Calculated properties

## Ni₇CuN₂ (space group P4/mmm, tetragonal), constrained to the Mn₇CuN₂ lattice
MVS results
average DOS within approximately ±0.2 eV of the Fermi level: 1.523 states/eV per atom
spin polarisation near the Fermi level: -75.73 %
maximum local spin moment: 0.856 μB